4H-SiC, complex of a fluorine substitutional on carbon and a vanadium substitutional on silicon, 4H polytype, charge +2, spin 1, on the hexagonal site of C and the quasi-cubic site of Si, about C1 symmetry, nucleus: Si with 4 C at 1.85 to 1.91 Å, 3.1 Å from the atom with the most spin, mean of 2 alike by DD-PBE0 on HSE06 geometries (remark: the isotropic part lacks core polarization) -> ²⁹Si a_iso -14.0 MHz, axial component b of the ²⁹Si hyperfine tensor (A∥ = a + 2b) -0.89 MHz
Si-I, selenium–hydrogen defect pair (Se_Si–H_i), charge 0, spin 1/2, about C3v symmetry, nucleus: Si with 4 Si at 2.35 to 2.36 Å, 5.84 Å from the atom with the most spin, mean of 3 alike by HSE06 hybrid DFT (remark: the cell is far too small for this state; the isotropic part lacks core polarization) -> ²⁹Si a_iso -19.0 MHz, axial component b of the ²⁹Si hyperfine tensor (A∥ = a + 2b) -0.32 MHz
beta-Si3N4, vanadium substitutional on silicon, charge -1, spin 1, about Cs symmetry, nucleus: Si with 4 N at 1.67 to 1.75 Å, 3.07 Å from the atom with the most spin, mean of 2 alike by r2SCAN on HSE06 geometries (remark: the isotropic part lacks core polarization) -> ²⁹Si a_iso -10.6 MHz, axial component b of the ²⁹Si hyperfine tensor (A∥ = a + 2b) -0.51 MHz